First-principles data

Q: What does r2SCAN+rVV10 give for the etch step (*O)3SiF + HCl(g) + NH3(g) → (*O)2SiClF + *OH + NH3(g) (HCl breaking the Si-O back bond, with NH3 as the proton's relay) on α-cristobalite SiO2(101) with 4.9 single silanols per nm² (1.63 nm² cell) (remark: this method missed its lab check on barriers; a better way to the gas may need less; a higher saddle may lie on the way; a proton is already shared or passed in the adsorbed state; the saddle covers only a later part of the step)?
A: The ΔE_overall (maximum of later-state minus earlier-state energy, incl. desorption) is 2.67 eV.

Task: estimate the RPBE//r2SCAN+rVV10 result for the ligand transfer F* + Si(CH3)3(NMe2) → NMe2* + SiF(CH3)3, which hands NMe2 to a top In atom (originally bonded to 6 F) on InF3(01-12) (1.17 nm² cell) (remark: r2SCAN+rVV10 missed its lab check on barriers; a lower path may exist; includes a rearrangement after desorption).
Answer: max_(i<j) (Ej − Ei) along the reaction path, including desorption 1.35 eV

Task: estimate the HSE06-D3(BJ)//r2SCAN+rVV10 result for the ligand transfer F* + Sn(acac)2 → acac* + SnF(acac), which hands acac to a top Al atom (originally bonded to 6 F) on α-AlF3(01-12) at the hexacoordinated surface site (1.92 nm² supercell) (remark: r2SCAN+rVV10 missed its lab check on barriers; a lower path may exist; the product has a lower form; the saddle may be that of another motion).
Answer: max_(i<j) (Ej − Ei) along the reaction path, including desorption 2.65 eV

Q: What does rev-vdW-DF2 give for migration of the C atom deeper into ScSi at its Sc-terminated (010) surface (axis convention c < a < b, 1.7 atoms/nm² of C, most stable adsorption site to most stable site at depth ≤ 2.15 Å) (remark: not checked against measurements; run without spin, though it may be magnetic)?
A: The overall electronic energy barrier (w/o ZPVE) is 0.75 eV, the zero-point vibrational energy (ZPVE) correction to the barrier height is -0.02 eV and the pre-exp. factor (300 °C) is 6.4e+12 s⁻¹.

Task: estimate the ωB97M-V//r2SCAN+rVV10 result for the ligand transfer F* + SiCl3(CH3) → Cl* + SiFCl2(CH3), which hands Cl to a top Hf atom (originally bonded to 6 F) on HfF4(100) (1.52 nm² cell) (remark: r2SCAN+rVV10 missed its lab check on barriers; a more strongly bound state lies off this path).
Answer: max_(i<j) (Ej − Ei) along the reaction path, including desorption 0.87 eV

Q: What does ωB97M-V//r2SCAN+rVV10 give for the reaction O-Hf(C5H5)(NMe2)2* + H2O → O-Hf(C5H5)(NMe2)(OH)* + HNMe2 (co-reactant's ligand exchange; following O-H* + HfCp(NMe2)3 → O-Hf(C5H5)(NMe2)2* + HNMe2; the grafted Hf is bonded to two O and one OH of the surface) on monoclinic HfO2(001) with a bridging hydroxyl coverage of 7.6 OH/nm² (1.06 nm² supercell) (remark: r2SCAN+rVV10 missed its lab check on barriers; a higher saddle may lie on the way; the barrier may be largely the molecule's release from another site; the path ends above the lowest product, and the step's own rise may be far lower)?
A: The ΔE‡_overall, largest rise from any state to a subsequent one, desorption step included is 0.91 eV.